Computed values

Crystal, Symmetry, Case, Theory, Remark, Result
niobium phosphide NbP, "I41md, No. 109", "free-standing (112) nanofilm (thickness 1.09 nm), 10 atomic layers thick, inequivalent surfaces, Nb-terminated top covered by an ordered nitrogen overlayer at 3.4 atoms nm⁻²", RPBE on rescaled r2SCAN geometries, not checked against measurements, "adsorption energy per N atom (against ½ N2, negative if bound, without zero-point energy) -0.56 eV"
the reaction AlH(Cp)* → AlH* + (Cp)* on Al/Cu-terminated η2-CuAl(001) (axes b < c < a), -, -, rev-vdW-DF2, -, Al-C distance in the transition state (breaking bond) 2.55 Å; magnitude of the transition state's imaginary frequency (rigid slab) 40 cm-1; net Bader charge on the adsorbate in the transition state -0.75 e; zero-point correction to the forward barrier -0.04 eV
"Si-site As at the commensurate tetragonal MoSi2(110)/TiN(111) heterointerface, N-terminated on the TiN side", -, "one impurity atom per 0.71 nm², near-coincidence match of 4:9 surface cells, in-plane rotation 0.1°, misfit accommodated by straining TiN 0.9% and 0.6%", r²SCAN, "not checked against measurements; an idealized interface, with no sites tried inside the TiN", segregation energy from a substitutional site in bulk MoSi2 (negative if bound) (most stable site) -0.93 eV
melt-quenched amorphous InGaZnO4 (quench rate 270 K/ps), -, "O atom (neighbours Ga at 1.83 Å (which has 4 O), Ga at 1.84 Å (4 O), In at 2.17 Å (5 O)), pristine, quenched model 6, 1 eV broadening, energies calibrated against the measured ZnO peak", r2SCAN with a full core hole, not checked against measurements; a learned potential made the glass, peak cross-section of the O K-edge absorption (1st of 2 peaks) 0.98 Mb; peak cross-section of the O K-edge absorption (2nd of 2 peaks) 1.06 Mb
amorphous indium gallium zinc oxide with an atomic ratio of In:Ga:Zn = 1:3:2, -, "In atom (bonded to 6 O; 2.04 Å from the defect) at an O vacancy (charge +2; the missing O was bonded to 1 In, 2 Ga and 1 Zn; nearest metals In at 2.0 Å, Ga at 2.3 Å, Zn at 2.4 Å, Ga at 2.4 Å and In at 2.7 Å)", HSE06 on r2SCAN geometries, "such values missed their lab check, which had only other elements; a learned potential made the glass; includes a lasting rearrangement of the glass", quadrupole coupling C_Q of ¹¹⁵In 265 MHz
zincblende CdTe, -, "(As(Te) + V(Te)) complex, minimum-energy configuration at every charge state", r²SCAN, not checked against measurements, "lowest principal value of the elastic dipole (positive if it expands the crystal) (charge +1, Fermi level at the valence band top) 4.0 eV; middle principal value of the elastic dipole (positive if it expands the crystal) (charge +1, Fermi level at the valence band top) 4.0 eV; highest principal value of the elastic dipole (positive if it expands the crystal) (charge +1, Fermi level at the valence band top) 4.3 eV"
hafnium carbide HfC, "Fm-3m, No. 225", "point defect Cl(i), lowest-energy site, Cl kicks out C and occupies its site, Cl coordinated by 6 Hf and 2 C, host C displaced off-lattice", r²SCAN, -, shortest Cl-Hf distance 2.51 Å; shortest Cl-C distance 2.79 Å; distance of Cl from the nearest ideal C site (a vacated one) 0.02 Å
TS for gas-phase activation of N2H4 by RhH(CO)3 via oxidative addition to form RhH(NH2)2(CO)3, -, on the S = 0 spin surface, ωB97X-D3(BJ), spin-contaminated, magnitude of the imaginary frequency 672 cm-1; total Hirshfeld charge on the first reactant's atoms -0.01 e; magnitude of the net spin population on the first reactant's atoms 0.29
Ta2C, P-3m1, "N trapped at a vacancy of Ta, N next to 5 Ta and 1 C, host C displaced off the lattice sites, including the vacancy's formation, N taken from NH3 with release of H2, removed Ta referred to the pure element", r2SCAN+rVV10 on rescaled r2SCAN geometries, not checked against measurements, solution energy (without zero-point energy) 3.99 eV; solution energy (with zero-point energy from r2SCAN) 3.58 eV
beta-Si3N4, P63/m, "C on N's site next to a vacancy of N, on the N site with 3 Si neighbours at a mean 1.73 Å and the N site with 3 Si neighbours at a mean 1.74 Å, net spin 1 μB at charge +1 and 0 μB at charge 0, in a metastable form at charge +1", HISS, "one charge is never the lowest (negative U); one vibration describes it poorly; such barriers missed their lab check, and real ones can be far lower", classical capture barrier from the configuration-coordinate curves (hole capture at charge 0) 0.09 eV; Marcus capture barrier (hole capture at charge 0) 0.02 eV
monolayer of MgBr2 stacked on an identically oriented ZrSe2 monolayer in the AbC AbC arrangement, -, "stacking listed bottom to top, anions in uppercase, layers strained to a common in-plane lattice constant", rev-vdW-DF2, not checked against measurements; sensitive to the choice of valence shells, interlayer spacing between the facing atomic planes 3.156 Å
"W(NtBu)2(NMe2)2 adsorbed on hydroxylated bixbyite In2O3(111), with 3.4 bridging OH per nm²", -, molecularly adsorbed at 0.56 per nm², HSE06-D3//r2SCAN+rVV10, not checked against measurements; a bond of the surface opens, adsorption energy (negative if bound) -2.03 eV
bare Cu(100), -, "surface Cu atom (bonded to H and 8 Cu, and to Si of the adsorbate; 0.1 Å above the adsorbate-free surface's top heavy atom; one of 3 alike) beside reacted SiH3(NiPr2) (split into C6H16NSi (on Cu) and H (on Cu)), coverage 0.99 per nm²", r2SCAN ΔSCF on r2SCAN+rVV10 geometries, "its lab check passed, but had no case like this; other products may be lower", "core-level Cu 2p3/2 binding energy (from the Fermi level, calibrated to one measured line) 933.02 eV; core-level Cu 2p3/2 binding-energy shift (relative to the substrate's own line) 0.21 eV; initial-state part of the Cu 2p3/2 shift (relative to the substrate's own line) 0.16 eV; final-state (screening) part of the Cu 2p3/2 shift (relative to the substrate's own line) 0.05 eV"
zinc-blende-type ZnO alloyed with Co at a cation fraction of 16.7%, -, "0 GPa, Zn40Co8O48 quasirandom supercell, single configuration", LDA, "the same calculation in HSE06 missed its lab check; an electronic state is unsure; a structure has almost no gap, so the k-mesh may be too coarse", theoretical band gap (counting any defect levels) 0.00 eV
reaction SiH2I2* → SiH2I* + I* on Si-terminated tetragonal MoSi2(112) precovered with 4.0 PF3 per nm², -, simulation cell of 1.24 nm² in the surface plane, rev-vdW-DF2, "this method missed its lab check on clean surfaces' barriers; the layer has a lower arrangement that the search missed; the surface itself rearranges; counts from the reactant's rearranged layer; the top may be too high, as its layer is in a higher form than the reactant's; the search may have missed a lower arrangement of the layer; any barrier to entering the layer is left out; only an estimate, as no saddle converged", energy of the transition state relative to the gas-phase reactant -0.18 eV
the reaction Si3H8* → SiH3SiH2SiH2* + H* on Si-terminated tetragonal WSi2(112) precovered with 9.6 CO per nm², -, 1.24 nm² cell, harmonic transition-state theory on RPBE//rev-vdW-DF2, "the surface itself rearranges; the layer rearranges into a lower form than its reference; the layer has a lower arrangement that the search missed; counts from the reactant's rearranged layer; the top may be too high, as its layer is in a higher form than the reactant's; the search may have missed a lower arrangement of the layer; may include a further rebuilding of the surface; the layer is metastable; only an estimate, as no saddle converged; the reactant is unbound in this method, so this means little", log10 of the forward rate constant in s⁻¹ (200 °C) -6.1; log10 of the forward rate constant in s⁻¹ (300 °C) -3.1; log10 of the forward rate constant in s⁻¹ (400 °C) -1.0